First-principles data

| Crystal | Space group | Case | Method | Defect formation energy [eV] |
|---|---|---|---|---|
| MnFe₃ | P4/mmm | neutral missing iron atom, Fe-rich chemical potentials | r²SCAN | 1.57 |
| Hf3ZrO8 | P-42m | neutral O vacancy, O-rich | r²SCAN | 6.34 |
| Li₄Th₂Bi₂Te₃ | R-3m | neutral missing tellurium atom, Te-rich chemical potentials | r2SCAN+D4 | 4.17 |
| Ag2CdGeSe4 | Pc | neutral Ge vacancy, Ge-rich | r2SCAN+rVV10 | 3.15 |